Computed values

PBEsol run on Mn6PdFe2 (C2/m), (001) in-plane biaxial strain of +1.6%, no out-of-plane cell relaxation (remark: not the ground state; doubtful) finished: average DOS within approximately ±0.2 eV of the Fermi level = 1.219 states/eV per atom, spin polarisation near the Fermi level = 4.11 %, maximum spin magnetic moment on a single atom = 2.249 Bohr magnetons, strain energy Es = 8.542 meV per atom, ⟨σ∥⟩ (tension positive) = 7.366 GPa
MS2 run on Ga2InSe4 (P-42m), biaxially strained by +2.4% in the (100) plane finished: average DOS within approximately ±0.2 eV of the Fermi level = 0.315 states/eV per atom
SCAN run on Ca2Au2AsSb (P3m1), +3% biaxial strain in the (0001) plane finished: average DOS within approximately ±0.2 eV of the Fermi level = 0.081 states/eV per atom
r2SCAN run on Zr4Mg5 (I4/mmm) finished: average DOS within approximately ±0.2 eV of the Fermi level = 0.608 states/eV per atom
r2SCAN run on AgPdRhZr (Pmmm), constrained to the ZrRhPdCu lattice finished: average DOS within approximately ±0.2 eV of the Fermi level = 0.191 states/eV per atom, average Fermi velocity = 4.239 10⁵ m/s, Voigt–Reuss–Hill shear modulus = 105.5 GPa, Young's modulus E in the Hill approximation = 278.1 GPa, Poisson's ratio (Hill) = 0.318, polycrystalline P-wave velocity = 5.933 km/s
WC run on Ag2Rh4HfSi (P4/mmm), constrained to the HfRh4Zn2Si lattice finished: average DOS within approximately ±0.2 eV of the Fermi level = 0.566 states/eV per atom
r2SCAN run on Al4PtGe (P4/mmm) finished: average DOS within approximately ±0.2 eV of the Fermi level = 0.189 states/eV per atom
LAK run on CdCu7 (Fm-3m) finished: average DOS within approximately ±0.2 eV of the Fermi level = 0.297 states/eV per atom
rev-vdW-DF2 run on GeC (P3m1), biaxially strained by -2% in the (0001) plane finished: average DOS within approximately ±0.2 eV of the Fermi level = 0.185 states/eV per atom, strain energy Es = 9.800 meV per atom, ⟨σ∥⟩ (tension positive) = -6.444 GPa
MS-B86bl run on TiPdNiGa (F-43m) finished: average DOS within approximately ±0.2 eV of the Fermi level = 0.791 states/eV per atom, average Fermi velocity = 3.099 10⁵ m/s
r2SCAN+rVV10 run on FeCu5 (Cmmm) finished: average DOS within approximately ±0.2 eV of the Fermi level = 0.469 states/eV per atom, spin polarisation near the Fermi level = -42.24 %, maximum spin magnetic moment on a single atom = 3.101 Bohr magnetons
r2SCAN-L run on Ni2B (P63/mmc) finished: average DOS within approximately ±0.2 eV of the Fermi level = 0.671 states/eV per atom
PBEsol run on InCu2Zr5 (I4/mmm) finished: average DOS within approximately ±0.2 eV of the Fermi level = 0.823 states/eV per atom
HSE06 run on Fe2CrCSn (P4/mmm), biaxially strained by +1% in the (001) plane finished: average DOS within approximately ±0.2 eV of the Fermi level = 0.253 states/eV per atom, spin polarisation near the Fermi level = 14.02 %, maximum spin magnetic moment on a single atom = 2.376 Bohr magnetons
r2SCAN+rVV10 run on AuPtSe2 (P2/m) finished: average DOS within approximately ±0.2 eV of the Fermi level = 0.243 states/eV per atom
r2SCAN run on Mo2Ta2CN3 (P3m1), under uniaxial strain of +1% in the [0001] direction finished: average DOS within approximately ±0.2 eV of the Fermi level = 0.314 states/eV per atom, strain energy Es = 2.214 meV per atom, uniaxial tensile stress (negative in compression) = 6.915 GPa
MVS run on HfPdCu (I4mm), -1.5% biaxial strain in the (110) plane, other dimensions held finished: average DOS within approximately ±0.2 eV of the Fermi level = 0.358 states/eV per atom, average Fermi velocity = 5.242 10⁵ m/s
r2SCAN run on Zr5C4O (R-3m) finished: average DOS within approximately ±0.2 eV of the Fermi level = 0.292 states/eV per atom, Voigt–Reuss–Hill shear modulus = 153.2 GPa, Young's modulus E in the Hill approximation = 372.5 GPa, single-crystal elastic constant C11 = 439.2 GPa, single-crystal elastic constant C12 = 107.5 GPa, single-crystal elastic constant C13 = 118.9 GPa
r2SCAN run on Rh3V (Pm-3m), biaxially strained by +1.6% in the (001) plane (remark: doubtful: the average over energy may be far from the value at the Fermi level itself, and can even change the other way) finished: average DOS within approximately ±0.2 eV of the Fermi level = 0.579 states/eV per atom
PBEsol run on Ti4Ta3 (I4/mmm) finished: average DOS within approximately ±0.2 eV of the Fermi level = 2.007 states/eV per atom, Voigt–Reuss–Hill shear modulus = 25.03 GPa, Young's modulus E in the Hill approximation = 71.07 GPa, single-crystal elastic constant C11 = 167.2 GPa, single-crystal elastic constant C12 = 134.0 GPa, single-crystal elastic constant C13 = 139.2 GPa
PBEsol run on Eu (P63/mmc) (remark: doubtful) finished: average DOS within approximately ±0.2 eV of the Fermi level = 1.874 states/eV per atom
SCAN run on Fe4ReV (F-43m) (remark: doubtful) finished: average DOS within approximately ±0.2 eV of the Fermi level = 1.149 states/eV per atom, spin polarisation near the Fermi level = -28.18 %, maximum spin magnetic moment on a single atom = 2.377 Bohr magnetons
HSE06 run on In2Zr5C3 (R-3m) finished: average DOS within approximately ±0.2 eV of the Fermi level = 0.202 states/eV per atom
r2SCAN+rVV10 run on LiNi5P (P4/mmm), under uniaxial strain of +1.5% in the [110] direction finished: average DOS within approximately ±0.2 eV of the Fermi level = 0.831 states/eV per atom, spin polarisation near the Fermi level = -58.86 %, maximum spin magnetic moment on a single atom = 0.506 Bohr magnetons, strain energy Es = 1.496 meV per atom, uniaxial tensile stress (negative in compression) = 2.862 GPa
HSE06 run on PdYAs2 (P4/nmm) finished: average DOS within approximately ±0.2 eV of the Fermi level = 0.549 states/eV per atom
r2SCAN+D3(BJ) run on ZrTiSe4 (P2/m), -3% biaxial strain in the (001) plane finished: average DOS within approximately ±0.2 eV of the Fermi level = 0.134 states/eV per atom, strain energy Es = 12.30 meV per atom, ⟨σ∥⟩ (tension positive) = -2.920 GPa
SG4 run on Ni2In3 (P-3m1) finished: average DOS within approximately ±0.2 eV of the Fermi level = 0.337 states/eV per atom
PBEsol run on Re3Si (Fm-3m), constrained to the Ti3Si lattice finished: average DOS within approximately ±0.2 eV of the Fermi level = 0.903 states/eV per atom
MS-PBEl run on Pt5ScSb (P4/mmm) finished: average DOS within approximately ±0.2 eV of the Fermi level = 0.173 states/eV per atom
LDA run on CaAl2Sb (P4/mmm), on the lattice of CaIn2Sb finished: average DOS within approximately ±0.2 eV of the Fermi level = 0.486 states/eV per atom
PBEsol run on Ag2BaAs2 (I4/mmm) finished: average DOS within approximately ±0.2 eV of the Fermi level = 0.401 states/eV per atom
PBEsol run on AlIn2YSb4 (I4/mmm) finished: average DOS within approximately ±0.2 eV of the Fermi level = 0.521 states/eV per atom